Calculated properties

| Formula | Space group | Method | Remark | Result |
|---|---|---|---|---|
| Ba2AgZn3In4 | P-4m2 | r2SCAN meta-GGA | - | volume-specific absorption cross-section σ_abs/V of a small sphere in H₂O (400–700 nm) 19 μm²/μm³; volume-specific absorption cross-section σ_abs/V of a small sphere in H₂O (700–1350 nm) 6.0 μm²/μm³ |
| Sc6Mn2Ga | Immm | r2SCAN meta-GGA | - | Sc 3d partial density of states at the Fermi level per eV per Sc atom 0.83; Mn 3d partial density of states at the Fermi level per eV per Mn atom 0.69; Ga 4s partial density of states at the Fermi level per eV per Ga atom 0.015; Ga 4p partial density of states at the Fermi level per eV per Ga atom 0.23 |
| MnC6O6N2H6S2F6 | P-1, No. 2 | r²SCAN+U+rVV10 | - | number of electrons in occupied 3d states per Mn atom 5.1; DOS-weighted average of E − E_VBM over occupied Mn 3d states -1.86 eV; number of electrons in occupied 2p states per C atom 2.3; DOS-weighted average of E − E_VBM over occupied C 2p states -5.62 eV; number of electrons in occupied 2p states per O atom 4.9; DOS-weighted average of E − E_VBM over occupied O 2p states -3.70 eV |
| Li3AsO4·8H2O | P1, No. 1 | r²SCAN+rVV10 | - | m*_DOS (electrons) 0.57 m_e; conduction band effective density of states N_c at room temperature 1.1e+19 cm⁻³; splitting between the lowest and second-lowest conduction bands 2.65 eV; valence-band hole effective mass 30 m_e; hole DOS effective mass 19 m_e; VB effective density of states at room temperature 2e+21 cm⁻³ |
| La2Si2I | Imma, No. 74 | r²SCAN+rVV10 | - | formation energy per atom -1.1 eV atom⁻¹ |
| CsAgGa2Cl8 | P-3 | r²SCAN+rVV10 | - | mean atoms-in-molecules (AIM) basin volume for Cs 37.0 Å^3; mean atoms-in-molecules (AIM) basin volume for Ag 19.3 Å^3; mean atoms-in-molecules (AIM) basin volume for Ga 11.0 Å^3; mean atoms-in-molecules (AIM) basin volume for Cl 30.8 Å^3 |
| CsBiCuCl6 | C2, No. 5 | r²SCAN+rVV10 | - | E above hull 62 meV per atom; atomization energy per atom 3.03 eV atom⁻¹; density ρ 3.46 g cm⁻³; DFT+SOC formation energy -1.276 eV atom⁻¹ |
| Zr3CdH | Pm-3m, No. 221 | r2SCAN meta-GGA | - | cell volume per atom 18 A^3/atom |
| Ta2Ni3S8 | Pbam | r2SCAN meta-GGA | - | electric field gradient V_zz at Ta -16.5 ×10²¹ V/m²; η of the EFG at Ta 0.21; magnitude of e²qQ/h at the Ta site 1267 MHz; highest Ta NQR frequency 270 MHz |
| Y3PdGe3 | C2/m, No. 12 | r2SCAN meta-GGA | - | second-order elastic constant C46 5.1 GPa |
| MoCo4Ni15 | P4/mmm | r2SCAN meta-GGA | - | DOS at the Fermi level 1.13 per eV per atom |
| Mg2Zr2Zn | I4/mmm, No. 139 | r2SCAN meta-GGA | metallic, and in good metals electrons carry most of the heat | electronic heat conductivity λ_e at room temperature by the Wiedemann–Franz–Lorenz law 16 W m-1 K-1; ratio of bulk modulus to shear modulus 1.81; longitudinal acoustic velocity 4.91 km s⁻¹; v_t 2.77 km s⁻¹; average speed of sound 3.08 km s⁻¹; Debye characteristic temperature 335 K; minimum lattice thermal conductivity 0.77 W m-1 K-1 |
| Ni3Pt | Pmmm, No. 47 | r2SCAN meta-GGA | - | mean atoms-in-molecules (AIM) basin volume for Ni 10.5 Å^3; mean atoms-in-molecules (AIM) basin volume for Pt 16.2 Å^3 |
| Ca2AgGa | Amm2, No. 38 | r2SCAN meta-GGA | - | unscreened intraband plasma energy 4.26 eV; minimum unscreened plasma energy over polarizations 3.41 eV; lowest plasmon energy 10.80 eV; LSPR quality factor −ε′/ε″ (λ = 633 nm) 0.70; solar absorptance of an opaque sample 37 %; T_vis of a 10 nm film 38 % |
| ZrMnZn11 | C2/m | r2SCAN meta-GGA | - | maximum spin moment within an atomic sphere 3.53 μB |
| LiBaScCl6 | P-31c, No. 163 | r²SCAN+rVV10 | - | formation energy per atom -2.6 eV atom⁻¹ |
| La3AuGa2 | P4/mmm | r2SCAN meta-GGA | - | K_0 59 GPa |
| ZrPd6Pt2 | C2/m, No. 12 | r2SCAN meta-GGA | - | cell volume per atom 16 A^3/atom |
| CaGeO3 | C2/c, No. 15 | r²SCAN shifted to the HSE06 gap | - | n (λ = 589 nm, E at 39° to c) 1.75; b-axis refractive index at 589 nm 1.76; refractive index n at 51° from [100] (λ = 589 nm) 1.78 |
| KPtSn3 | I4mm | r2SCAN meta-GGA | - | imaginary part of the dielectric constant due to interband transitions at 0.5 eV 59; imaginary part of the dielectric constant due to interband transitions at 0.75 eV 53; imaginary part of the dielectric constant due to interband transitions at 1 eV 32; imaginary part of the dielectric constant due to interband transitions at 1.25 eV 18; imaginary part of the dielectric constant due to interband transitions at 1.5 eV 17; imaginary part of the dielectric constant due to interband transitions at 2 eV 12 |
| In11Sn | P6/mmm, No. 191 | r2SCAN meta-GGA | - | number of electrons in occupied 5p states per Sn atom 2.2; Sn 5p-band center vs. E_F (occupied states) -2.86 eV |
| Sc4Rh5Al | P4/mmm, No. 123 | r2SCAN meta-GGA | - | volume-specific absorption cross-section σ_abs/V of a small sphere in H₂O (400–700 nm) 21 μm²/μm³; volume-specific absorption cross-section σ_abs/V of a small sphere in H₂O (700–1350 nm) 5.8 μm²/μm³ |
| Ta2GaC | R3m, No. 160 | r2SCAN meta-GGA | - | DOS at the Fermi level 0.34 per eV per atom |
| Sr2RhSi3 | Fmmm, No. 69 | r2SCAN meta-GGA | - | average Sr Bader charge 1.39 e; average Rh Bader charge -1.37 e; average Si Bader charge -0.47 e |